Simulation summary

DFT (r2SCAN) predicts that the (112̄2) Ti₂Sc₃Ge₃ surface (No. 193) has a specific surface energy of 1.59 J/m².
DFT (r2SCAN) gives BeZn₁₁Te₂Se₁₀ (No. 156) a net magnetic moment μ of 0.00 μB/atom.
hybrid DFT (HSE06) predicts that gallium orthoarsenate (No. 14) has a theoretical bandgap energy of 4.55 eV.
r2SCAN+rVV10 predicts that CuK₂P (No. 63) has an average volume per atom of 25.4 A^3/atom.